{"compound": "CaAuIn₂", "space_group": "Cmcm, #63", "system": "single nickel impurity atom", "method": "DFT (r2SCAN)", "remark": "it replaces Au; with a chemical potential of -0.77 eV for the replaced atom", "heat of solution from its element [eV]": 0.02}
{"compound": "V₅Si₃", "space_group": "I4/mcm, #140", "system": "single hafnium impurity atom", "method": "DFT (r2SCAN)", "remark": "it replaces V; with a chemical potential of -0.82 eV for the replaced atom", "heat of solution from its element [eV]": -0.31}
{"compound": "Ti2Ge3Si", "space_group": "Pmma", "system": "dilute B solute on Si's site", "method": "DFT (r2SCAN)", "remark": "with a chemical potential of -0.27 eV for the replaced atom", "heat of solution from its element [eV]": 1.06}
{"compound": "Co2FeAl", "space_group": "Fm-3m", "system": "dilute Sc solute", "method": "DFT (r2SCAN)", "remark": "it replaces Fe; with a chemical potential of -0.5 eV for the replaced atom", "heat of solution from its element [eV]": -0.18}
{"compound": "eta2-CuAl", "space_group": "C2/m, #12", "system": "single tin impurity atom", "method": "DFT (r2SCAN)", "remark": "it replaces Al; with a chemical potential of -0.26 eV for the replaced atom", "heat of solution from its element [eV]": 0.72}
{"compound": "Cr₃PdN", "space_group": "P4̄m2, #115", "system": "dilute O_N", "method": "DFT (r2SCAN)", "remark": "with a chemical potential of -1.72 eV for the replaced atom", "heat of solution from its element [eV]": -3.57}
{"compound": "D03 TaW₃", "system": "single aluminum impurity atom", "method": "DFT (r2SCAN)", "remark": "it replaces W; with a chemical potential of -0.03 eV for the replaced atom", "heat of solution from its element [eV]": 0.45}
{"compound": "Fe4Pt", "space_group": "I4/m", "system": "dilute Al solute", "method": "DFT (r2SCAN)", "remark": "it replaces Fe; with a chemical potential of -0.06 eV for the replaced atom", "heat of solution from its element [eV]": -0.69}
{"compound": "D8m Mo₅Si₃", "system": "single calcium impurity atom", "method": "DFT (r2SCAN)", "remark": "it replaces Mo; with a chemical potential of -0.31 eV for the replaced atom", "heat of solution from its element [eV]": 1.59}
{"compound": "Ti₃Al", "space_group": "Pmmn, #59", "system": "single tin impurity atom", "method": "DFT (r2SCAN)", "remark": "it replaces Al; with a chemical potential of -1.13 eV for the replaced atom", "heat of solution from its element [eV]": -1.24}
{"compound": "YPd₅Al₂", "space_group": "I4/mmm, #139", "system": "single scandium impurity atom", "method": "DFT (r2SCAN)", "remark": "it replaces Y; with a chemical potential of -2.23 eV for the replaced atom", "heat of solution from its element [eV]": -2.05}
{"compound": "LaRu₂As₂", "space_group": "I4/mmm, #139", "system": "single aluminum impurity atom", "method": "DFT (r2SCAN)", "remark": "it replaces As; with a chemical potential of -0.68 eV for the replaced atom", "heat of solution from its element [eV]": -0.48}
{"compound": "GdRu₂SiC", "space_group": "Cmcm, #63", "system": "dilute O_C", "method": "DFT (r2SCAN)", "remark": "with a chemical potential of -0.57 eV for the replaced atom", "heat of solution from its element [eV]": -2.94}
{"compound": "Nb₃B₂", "space_group": "P4/mbm, #127", "system": "dilute O_B", "method": "DFT (r2SCAN)", "remark": "with a chemical potential of -1.78 eV for the replaced atom", "heat of solution from its element [eV]": -1.95}
{"compound": "TiTaC₂", "space_group": "P4/mmm, #123", "system": "single copper impurity atom", "method": "DFT (r2SCAN)", "remark": "it replaces C; with a chemical potential of -0.82 eV for the replaced atom", "heat of solution from its element [eV]": 2.33}
{"compound": "hexagonal MoP", "system": "single titanium impurity atom", "method": "DFT (r2SCAN)", "remark": "it replaces Mo; with a chemical potential of -1.16 eV for the replaced atom", "heat of solution from its element [eV]": -2.13}
{"compound": "MnCu₇", "space_group": "Fm3̄m, #225", "system": "single aluminum impurity atom", "method": "DFT (r2SCAN)", "remark": "it replaces Mn; with a chemical potential of -0.18 eV for the replaced atom", "heat of solution from its element [eV]": -1.02}
{"compound": "B2 FeCo", "space_group": "Pm3̄m, #221", "system": "single niobium impurity atom", "method": "DFT (r2SCAN)", "remark": "it replaces Fe; with a chemical potential of -0.43 eV for the replaced atom", "heat of solution from its element [eV]": 0.54}
{"compound": "laitakarite (Bi₄Se₃)", "space_group": "R3̄m, #166", "system": "single aluminum impurity atom", "method": "r2SCAN+rVV10", "remark": "it replaces Bi; with a chemical potential of 0.0 eV for the replaced atom", "heat of solution from its element [eV]": -0.55}
{"compound": "MnGe", "space_group": "P213", "system": "dilute Se solute", "method": "DFT (r2SCAN)", "remark": "it replaces Ge; with a chemical potential of 0.0 eV for the replaced atom", "heat of solution from its element [eV]": 0.10}
{"compound": "VCr2C", "space_group": "Cmcm", "system": "dilute Si solute", "method": "DFT (r2SCAN)", "remark": "it replaces V; with a chemical potential of -1.2 eV for the replaced atom", "heat of solution from its element [eV]": 0.11}
{"compound": "CsCl-type FeRh", "system": "single manganese impurity atom", "method": "DFT (r2SCAN)", "remark": "it replaces Fe; with a chemical potential of -0.46 eV for the replaced atom", "heat of solution from its element [eV]": -1.08}
{"compound": "L12 FeNi₃", "space_group": "Pm3̄m, #221", "system": "single manganese impurity atom", "method": "DFT (r2SCAN)", "remark": "it replaces Fe; with a chemical potential of -0.51 eV for the replaced atom", "heat of solution from its element [eV]": -0.94}
{"compound": "ThSi2-type YSi₂", "system": "single gold impurity atom", "method": "DFT (r2SCAN)", "remark": "it replaces Si; with a chemical potential of 0.0 eV for the replaced atom", "heat of solution from its element [eV]": -1.85}
{"compound": "Td-TaIrTe₄", "system": "single silicon impurity atom", "method": "r2SCAN+rVV10", "remark": "it replaces Te; with a chemical potential of -0.25 eV for the replaced atom", "heat of solution from its element [eV]": 0.15}
{"compound": "Rh₂Al₅", "space_group": "P6₃/mmc, #194", "system": "single strontium impurity atom", "method": "DFT (r2SCAN)", "remark": "it replaces Al; with a chemical potential of -0.3 eV for the replaced atom", "heat of solution from its element [eV]": 1.80}
{"compound": "HfCrP", "space_group": "Pnma, #62", "system": "single zirconium impurity atom", "method": "DFT (r2SCAN)", "remark": "it replaces Hf; with a chemical potential of -1.66 eV for the replaced atom", "heat of solution from its element [eV]": -1.85}
{"compound": "Cu2Sb-type MnAlGe", "space_group": "P4/nmm, #129", "system": "single cobalt impurity atom", "method": "DFT (r2SCAN)", "remark": "it replaces Mn; with a chemical potential of -0.49 eV for the replaced atom", "heat of solution from its element [eV]": -0.20}
{"compound": "NiSi", "space_group": "Pmmn, #59", "system": "single indium impurity atom", "method": "DFT (r2SCAN)", "remark": "it replaces Si; with a chemical potential of -0.16 eV for the replaced atom", "heat of solution from its element [eV]": 1.40}
{"compound": "Mo₂Ga₂C", "space_group": "P6₃/mmc, #194", "system": "dilute N_C", "method": "DFT (r2SCAN)", "remark": "with a chemical potential of -0.13 eV for the replaced atom", "heat of solution from its element [eV]": -0.26}
{"compound": "CoGa₃", "space_group": "P4₂/mnm, #136", "system": "single germanium impurity atom", "method": "DFT (r2SCAN)", "remark": "it replaces Ga; with a chemical potential of -0.14 eV for the replaced atom", "heat of solution from its element [eV]": 0.50}
{"compound": "Hf₂Ga", "space_group": "I4/mcm, #140", "system": "single silicon impurity atom", "method": "DFT (r2SCAN)", "remark": "it replaces Ga; with a chemical potential of -1.4 eV for the replaced atom", "heat of solution from its element [eV]": -2.37}